Calculated properties

- Np (space group P4/nmm), +2.4% biaxial strain in the (001) plane: SOGGA11 (remark: without LO-TO splitting) highest zone-center phonon 168 cm⁻¹
- SnBaCl4 (space group P4/mmm, No. 123): GGA-PBEsol formation energy -1.82 eV per atom
- GeTe3 (space group P4/mmm, No. 123): MACE-MPA-0 (machine-learned potential) lowest optical phonon at the zone centre (negative if imaginary) -65.80 cm⁻¹
- Pd5Ir3 (space group P4/mmm, No. 123): GGA-PBEsol formation energy 0.14 eV per atom
- Ni7CoB4 (space group Cmm2, No. 35): DFT-LDA theoretical band gap 0.00 eV
- CuAg6 (space group R-3, No. 148): MACE-MPA-0 (machine-learned potential) (remark: without LO-TO splitting) highest zone-center phonon 149 cm⁻¹
- Mg2RuH6 (space group Fm-3m), at 3 GPa: HSE06 hybrid DFT (remark: doubtful) hole mass (harmonic mean over directions) 8.472 m_e
- Nb4Mo (space group I4/m): GGA-PBEsol density of states within about 0.2 eV of the Fermi level 1.123 states/eV per atom
- C4H5N3O2 (space group P1), at 4 GPa: HSE06+D3 theoretical smallest direct gap 2.973 eV, hole mass (harmonic mean over directions) 1.277 m_e
- β-cristobalite silicon(IV) oxide (space group I-42d, No. 122), +2.4% biaxial strain parallel to (100), zero out-of-plane strain: non-SCC DFTB (tight binding) energy relative to the unstrained cell 6.098 meV/atom, mean in-plane stress, positive in tension 2.854 GPa
- V2NbSe4Te2 (space group P3m1, No. 156): TM (remark: doubtful: it includes the strain energy of another functional's geometry) formation energy -0.64 eV per atom
- trirutile VTa2O6: r2SCAN meta-GGA (remark: not the ground state) magnetic moment 0.33 μB per atom
- Mn2B (dimanganese boride) (space group Fddd, No. 70), ε_biax = -1.5% in the (100) plane: r2SCAN meta-GGA longest distance from B to its first shell of neighbours 2.155 Å, strain normal to the (100) plane 0.978 %
- ZnLiSr2Ba2 (space group Amm2, No. 38): PET-OMat-S (machine-learned potential) shear modulus (Hill average) 6.49 GPa, Young's modulus (Hill average) 16.29 GPa, Poisson's ratio (Hill average) 0.255, longitudinal speed of sound in a polycrystal 2.468 km/s, transverse speed of sound in a polycrystal 1.417 km/s, elastic Debye temperature 132.0 K
- TiSTe (space group P3m1, No. 156): r2SCAN+D3(BJ) lattice constant a 3.582 Å, lattice constant c 18.91 Å, density 4.918 g/cm³, mean distance to the nearest neighbour 2.529 Å, shortest distance from Te to its first shell of neighbours 2.784 Å, longest distance from Te to its first shell of neighbours 2.786 Å
- Bi3RuTi2O9 (space group P-3m1): r2SCAN meta-GGA volume 12.4 Å³ per atom
- ReSeTe (space group P63mc, No. 186): r2SCAN+D3(BJ) density of states within about 0.2 eV of the Fermi level 0.856 states/eV per atom
- Si2CN4 (space group Aea2): r2SCAN meta-GGA electron effective mass 0.99 electron masses
- Zn2Ir2La (space group I4/mmm, No. 139): HISS theoretical band gap 0.00 eV
- Nb3TaAs4Se4 (space group C2, No. 5), pressurized to 2.5 GPa: r2SCAN meta-GGA lattice constant a 6.224 Å, lattice constant b 12.23 Å, lattice constant c 6.223 Å, density 7.992 g/cm³, mean distance to the nearest neighbour 2.620 Å, shortest distance from Nb to its first shell of neighbours 2.665 Å
- Ni5Nb (space group F-43m, No. 216): r2SCAN meta-GGA density of states within about 0.2 eV of the Fermi level 0.718 states/eV per atom
- SnMn2ZnO6 (space group R3, No. 146), ferromagnetic: r2SCAN meta-GGA volume 10.8 Å³ per atom
- C10H18Br2N4Se2Sn (space group P-1, No. 2): GAM (remark: doubtful: it includes the strain energy of another functional's geometry) formation energy -0.19 eV per atom
- HgLi2SiSTe3 (space group Cm, No. 8): DFT-LDA theoretical band gap 0.70 eV